Computed values

## 1T-TaTe2 [P-3m1], sheet, 4 layers
r2SCAN+rVV10 results
work function: 4.53 eV

## tetragonal Mg₃PtAu₂ [P4/mmm], (110) face, slab thickness = 11.2 Å
HSE06 results
work function: 4.12 eV

## Sr2Ag2Ge, (010) film, about 12 Å thick (on the ordered crystal's own axes), with Cd for the outermost Ag
PBEsol results
work function: 2.98 eV

## LiTaIrAl [F-43m], (110) surface, 10.8 Å film
HISS results
work function: 3.83 eV